DFT results

r2SCAN on r2SCAN+rVV10 geometries gives a surface In atom (bonded to 4 O and 2 F; 1.2 Å below the surface's top heavy atom; one of 3 alike) of In2O3(111) (bixbyite, fluorinated, bridging F at 3.4 nm⁻²) a Bader charge of In (ground state) of 1.99 e and a Bader charge of In (with the core hole, counting its charge) of 2.42 e.